First-principles data

[r²SCAN] Sr7Hf(BO3)6 in R-3, Sr 3d core level, reference: strontium, in space group 225: binding energy EB (E_VBM = 0) = 131.53 eV, core-level shift = -2.67 eV, initial-state contribution to the binding energy shift = -4.77 eV, core-level shift due to final-state effects = 2.10 eV
[HSE06] beta-K2SO4-type barium orthosilicate, O 1s core-level photoemission: binding energy EB (E_VBM = 0) = 526.57 eV
[r²SCAN] trigonal lithium niobate, O 1s core-level photoemission, reference: IrO2, in space group 136: binding energy EB (E_VBM = 0) = 527.47 eV, core-level shift = -2.53 eV, initial-state contribution to the binding energy shift = -3.86 eV, core-level shift due to final-state effects = 1.33 eV
[HSE06] MgIn2GeN4 in I-42m, Mg 2p3/2 core level: binding energy EB (E_VBM = 0) = 47.66 eV
[HSE06] scandium carbide Sc4C3 in #220, C 1s core-level photoemission: binding energy EB (E_VBM = 0) = 281.01 eV
[r²SCAN] ZnAg2SiO4 in #7, O 1s core-level photoemission, reference: IrO2, in space group 136: binding energy EB (E_VBM = 0) = 529.27 eV, core-level shift = -0.73 eV, initial-state contribution to the binding energy shift = -2.48 eV, core-level shift due to final-state effects = 1.76 eV
[r²SCAN] Mg3BN3 in P4/mmm, Mg 2p core level, reference: magnesium, in space group 194: binding energy EB (E_VBM = 0) = 49.98 eV, core-level shift = 0.48 eV, initial-state contribution to the binding energy shift = -1.22 eV, core-level shift due to final-state effects = 1.70 eV
[r²SCAN] scandium tungsten oxide Sc6WO12 in #148, O 1s core-level photoemission, reference: IrO2, in space group 136: binding energy EB (E_VBM = 0) = 527.65 eV, core-level shift = -2.35 eV, initial-state contribution to the binding energy shift = -3.79 eV, core-level shift due to final-state effects = 1.44 eV
[r²SCAN] alpha-Bi2O5Se, O 1s core-level photoemission, reference: IrO2, in space group 136: binding energy EB (E_VBM = 0) = 528.53 eV, core-level shift = -1.47 eV, initial-state contribution to the binding energy shift = -2.64 eV, core-level shift due to final-state effects = 1.17 eV
[HSE06] bismuth oxysulfide in #58, O 1s core-level photoemission: binding energy EB (E_VBM = 0) = 527.68 eV
[HSE06] hexagonal Ge2Sb2Te5 in P-3m1, Te 3d5/2 core level: binding energy EB (E_VBM = 0) = 569.52 eV
[r²SCAN] yttrium vanadium oxide Y2VO5 in #15, Y 3d core-level photoemission, reference: yttrium, in space group 194: binding energy EB (E_VBM = 0) = 157.59 eV, core-level shift = 1.79 eV, initial-state contribution to the binding energy shift = -0.41 eV, core-level shift due to final-state effects = 2.20 eV
[HSE06] gallium aluminum nitride GaAl3N4 in #6, Ga 2p3/2 core-level photoemission: binding energy EB (E_VBM = 0) = 1111.98 eV
[HSE06] monoclinic wolframite-type copper tungstate in #13, Cu 2p3/2 core-level photoemission: binding energy EB (E_VBM = 0) = 928.83 eV
[r²SCAN] Sc2SeS2 in #71, S 2p core-level photoemission, reference: 2H-TaS2, in space group 194: binding energy EB (E_VBM = 0) = 160.38 eV, core-level shift = -0.43 eV, initial-state contribution to the binding energy shift = -1.01 eV, core-level shift due to final-state effects = 0.58 eV
[r²SCAN] NASICON-type BaZr4P6O24, P 2p core-level photoemission, reference: CoP, in space group 62: binding energy EB (E_VBM = 0) = 130.88 eV, core-level shift = 1.38 eV, initial-state contribution to the binding energy shift = -1.35 eV, core-level shift due to final-state effects = 2.73 eV
[HSE06] Cu2V2O7 in Fdd2, V 2p3/2 core level: binding energy EB (E_VBM = 0) = 514.09 eV
[HSE06] MgSr2Ge2O7 in #113, Ge 3d5/2 core-level photoemission: binding energy EB (E_VBM = 0) = 27.88 eV
[HSE06] Sr2Sn intermetallic in #62, Sn 3d5/2 core-level photoemission: binding energy EB (E_VBM = 0) = 481.16 eV
[HSE06] manganese phosphorus trisulfide in #12, P 2p3/2 core-level photoemission: binding energy EB (E_VBM = 0) = 130.57 eV
[HSE06] skutterudite iridium triphosphide, Ir 4f7/2 core-level photoemission: binding energy EB (E_VBM = 0) = 61.31 eV
[HSE06] strontium silver vanadium oxide SrAg2V4O12 in #125, O 1s core-level photoemission: binding energy EB (E_VBM = 0) = 527.62 eV
[r²SCAN] titanium tin oxide Ti3SnO8 in #71, Ti 2p core-level photoemission, reference: titanium, in space group 194: binding energy EB (E_VBM = 0) = 455.92 eV, core-level shift = 2.12 eV, initial-state contribution to the binding energy shift = 0.43 eV, core-level shift due to final-state effects = 1.69 eV
[r²SCAN] monoclinic palladium diselenide, Pd 3d core-level photoemission, reference: palladium, in space group 225: binding energy EB (E_VBM = 0) = 336.36 eV, core-level shift = 1.28 eV, initial-state contribution to the binding energy shift = 0.48 eV, core-level shift due to final-state effects = 0.80 eV
[HSE06] gallium aluminum nitride GaAlN2 in #26, N 1s core-level photoemission: binding energy EB (E_VBM = 0) = 394.14 eV
[r²SCAN] yttrium scandium oxide Y3ScO6 in #206, Y 3d core-level photoemission, reference: yttrium, in space group 194: binding energy EB (E_VBM = 0) = 154.42 eV, core-level shift = -1.38 eV, initial-state contribution to the binding energy shift = -3.80 eV, core-level shift due to final-state effects = 2.43 eV
[r²SCAN] spinel Cu2GeO4 in #141, O 1s core-level photoemission, reference: IrO2, in space group 136: binding energy EB (E_VBM = 0) = 529.29 eV, core-level shift = -0.71 eV, initial-state contribution to the binding energy shift = -2.05 eV, core-level shift due to final-state effects = 1.34 eV
[r2SCAN+U] O1-nickel dioxide, O 1s core-level photoemission: binding energy EB (E_VBM = 0) = 528.07 eV
[r²SCAN] alpha-tellurium dioxide in #92, O 1s core-level photoemission, reference: IrO2, in space group 136: binding energy EB (E_VBM = 0) = 528.67 eV, core-level shift = -1.33 eV, initial-state contribution to the binding energy shift = -2.58 eV, core-level shift due to final-state effects = 1.25 eV
[HSE06] orthorhombic lead(II) oxide, Pb 4f7/2 core-level photoemission: binding energy EB (E_VBM = 0) = 134.58 eV
[r²SCAN] chalcopyrite silver indium selenide, Se 3d core-level photoemission, reference: 2H-NbSe2, in space group 194: binding energy EB (E_VBM = 0) = 53.72 eV, core-level shift = 0.62 eV, initial-state contribution to the binding energy shift = 0.12 eV, core-level shift due to final-state effects = 0.50 eV
[HSE06] Zn2InPN4 in Pmn21, P 2p3/2 core level: binding energy EB (E_VBM = 0) = 130.27 eV